DFT results

According to r2SCAN meta-GGA, Mg₆Ir₁₁B₆ in Pmmm has an interband imaginary permittivity ε″ at 0.5 eV of 30, an interband imaginary permittivity ε″ at 0.75 eV of 30, an interband imaginary permittivity ε″ at 1 eV of 21, an interband imaginary permittivity ε″ at 1.25 eV of 18, an interband imaginary permittivity ε″ at 1.5 eV of 19 and an interband imaginary permittivity ε″ at 2 eV of 17.